## Cu2SiS3 (Fdd2), (010) surface, 16.5 Å film
r²SCAN+D3(BJ)-ATM results
remark: doubtful: the result may owe much to the strain of another method's geometry
conduction band minimum below the vacuum level: 4.10 eV

## ordered Ge0.2Si0.8C (C2), C_Si^× defect (3-fold site), supercell size: 40 atoms, reference: pure elements
mBEEF results
remark: doubtful: it includes the strain energy of another functional's geometry
E_form: 2.76 eV

## VSn3SSe7 (Pm)
rVV10 results
magnetic moment: 0.05 Bohr magnetons per atom

## Ca2Pd2Bi (C2/c)
HSE06 results
calculated Eg: 0.00 eV

## Ti3AuC (Pm-3m), Va_C^× defect, periodic cell with 40 atoms
PBEsol results
D(E) averaged from about 0.4 eV below to about 0.4 eV above EF: 0.791 states/eV per atom

## ScVCr2O6 (R3), neutral H interstitial, 40-atom cell, from the pure elements
PBEsol results
E_form: 0.94 eV

## Ti2PtNi2(1 0 0) slab (P4/mbm), thickness t = 13.4 Å
LDA results
D(E) averaged from about 0.2 eV below to about 0.2 eV above EF: 0.753 states/eV per atom

## VCoNi2Si5(1 0 0) slab (Imm2), thickness t = 7.6 Å
LDA results
remark: doubtful: it includes the strain energy of another functional's geometry
surface formation energy: 2.00 J/m2